First-principles data

RhPt₃Sb₈ (space group R3̄), neutral vacant Pt site (Va_Pt), relative to the pure elements, supercell of 24 atoms
functional: OFR2
remark: doubtful: it includes the strain energy of another functional's geometry
E_f: 3.4 eV

In3Al3P4Sb2 (space group P1), neutral In-on-Sb antisite (next to 1 Al and 3 In), 24-atom cell, from the pure elements
functional: MACE-MPA-0 (machine-learned potential)
E_f: 1.2 eV

MgRuIrSn (space group F4̄3m), neutral Ru on the Mg site (Ru_Mg), relative to the pure elements, supercell of 32 atoms
functional: DFT-PBEsol
E_f: 1.9 eV

Ti₆NiAl₂ (space group P6̄2m), neutral vacant Ti site (Va_Ti) (13-fold site), relative to the pure elements, supercell of 27 atoms
functional: DFT-PBEsol
E_f: 2.7 eV

ordered MoSe₁.₅Te₀.₅, neutral vacant Te site (Va_Te) in a sheet, relative to the pure elements, supercell of 36 atoms
functional: PET-OMAD-S+D3(BJ) (machine-learned potential)
E_f: 2.0 eV

ZrTaSi (space group P4/nmm), neutral B interstitial, 24-atom cell, from the pure elements
functional: rev-vdW-DF2
remark: doubtful: it includes the strain energy of another functional's geometry
E_f: 1.0 eV

Ti₆GaSi (space group P6̄m2), neutral Ga on the Ti site (Ga_Ti) (site 1 of 2), relative to the pure elements, supercell of 24 atoms
functional: DFT-HSE06
remark: doubtful: it includes the strain energy of another functional's geometry
E_f: 0.0 eV

RbNaCuAs (space group P21/m), neutral As vacancy, 32-atom cell, from the pure elements
functional: N12
E_f: 2.9 eV

MgHfAl2 (space group P4/mmm), neutral Al vacancy, 32-atom cell, from the pure elements
functional: DFT-HSE06
remark: doubtful: it includes the strain energy of another functional's geometry
E_f: 1.9 eV

Al₆P₃As₂Sb (space group Cm), neutral As on the P site (As_P) (site 1 of 3), relative to the pure elements, supercell of 36 atoms
functional: r2SCAN+D3(BJ)-ATM
E_f: 0.2 eV

PbCd₃S₄ (space group Pm), neutral vacant Pb site (Va_Pb), relative to the pure elements, supercell of 32 atoms
functional: DFT-HSE06
E_f: 1.8 eV

SrRu2GeAs (space group I4mm), neutral As vacancy, 25-atom cell, from the pure elements
functional: DFT-HSE06
remark: doubtful: it includes the strain energy of another functional's geometry
E_f: 5.1 eV

Fe4Pt5Ni4 (space group P-1), neutral Ni-on-Pt antisite (next to 4 Fe and 8 Pt), 26-atom cell, from the pure elements
functional: DFT-PBEsol
E_f: 0.0 eV

CaCuAs (space group I41md), neutral Cu-on-As antisite, 30-atom cell, from the pure elements
functional: DFT-HSE06
remark: doubtful: it includes the strain energy of another functional's geometry
E_f: 3.0 eV

Ca₂Pd₃Bi (space group R3̄m), neutral Pd on the Bi site (Pd_Bi), relative to the pure elements, supercell of 24 atoms
functional: DFT-HSE06
remark: doubtful: it includes the strain energy of another functional's geometry
E_f: -0.4 eV

rock-salt LaSb (space group Fm3̄m), neutral H interstitial defect (Hᵢ), 32-atom supercell, Sb-rich conditions
functional: optB88-vdW
remark: doubtful: it includes the strain energy of another functional's geometry
E_f: 0.6 eV

ordered TiTa₂.₅Nb₀.₅ (space group I4/mmm), neutral vacant Ta site (Va_Ta) (next to 8 Ta), relative to the pure elements, supercell of 32 atoms
functional: PET-MAD-S 1.6 (machine-learned potential)
E_f: 2.9 eV

La₆SnP₂Se₃ (space group P1̄), neutral vacant P site (Va_P), relative to the pure elements, supercell of 36 atoms
functional: MACE-MPA-0 (machine-learned potential)
E_f: 4.0 eV

CuCdAlS₃ (space group Cm), neutral Al on the Cu site (Al_Cu), relative to the pure elements, supercell of 36 atoms
functional: SevenNet-l3i5 (machine-learned potential)
E_f: -0.2 eV

ordered Sn₀.₂₅Ge₀.₇₅ (space group Cmcm), neutral vacant Ge site (Va_Ge) (next to 2 Ge and 2 Sn), 32-atom supercell, Ge-rich conditions
functional: DFT-r2SCAN
E_f: 2.0 eV

WSiC₂ (space group R3m), neutral vacant C site (Va_C) (4-fold site), relative to the pure elements, supercell of 28 atoms
functional: DFT-PBEsol
E_f: 0.3 eV

UFe₈Al₄ (space group C2/m, monoclinic), neutral U-on-Fe antisite defect (site 1 of 2), vs. pure elements, 26 atoms/cell
functional: PET-OMat-S (machine-learned potential)
E_f: 1.1 eV

ordered HfS₁.₂₅Te₀.₇₅ (space group Pm), neutral vacant S site (Va_S) (site 1 of 5), relative to the pure elements, supercell of 24 atoms
functional: PET-OMAD-S+D3(BJ) (machine-learned potential)
E_f: 4.2 eV

RhCu₇ (space group Fm3̄m), neutral Cu on the Rh site (Cu_Rh), 32-atom supercell, Rh-rich conditions
functional: SevenNet-l3i5 (machine-learned potential)
E_f: 0.0 eV

TlCdSbCl6 (space group P312), neutral Cl vacancy, 27-atom cell, from the pure elements
functional: PET-OMat-S (machine-learned potential)
E_f: 2.7 eV

HfRh6Ga (space group P4/mmm), neutral O interstitial, 32-atom cell, from the pure elements
functional: DFT-r2SCAN
E_f: -1.0 eV

Y₃Sc₅N₈ (space group Pm), neutral vacant Sc site (Va_Sc) (site 1 of 5), relative to the pure elements, supercell of 32 atoms
functional: DFT-r2SCAN
E_f: 10.5 eV

BaTeSe (space group Imm2), neutral Se vacancy (next to 2 Te), 36-atom cell, from the pure elements
functional: r2SCAN+D4
E_f: 1.1 eV

Mg₆AlO₈ (space group Fm3̄m), neutral vacant O site (Va_O) (6-fold site), relative to the pure elements, supercell of 60 atoms
functional: DFT-r2SCAN
remark: doubtful
E_f: 2.0 eV

Mg₃InAlN₄ (space group Cc), neutral vacant N site (Va_N) (next to 1 Al, 1 In and 4 Mg), relative to the pure elements, supercell of 36 atoms
functional: DFT-r2SCAN
E_f: 2.8 eV

Mg₄Zn₃O₇ (space group R3), neutral vacant Zn site (Va_Zn), relative to the pure elements, supercell of 28 atoms
functional: MACE-MPA-0 (machine-learned potential)
E_f: 3.3 eV

Y₄Pd₃Ge (space group Pmm2), neutral vacant Ge site (Va_Ge), relative to the pure elements, supercell of 32 atoms
functional: DFT-r2SCAN
E_f: 2.1 eV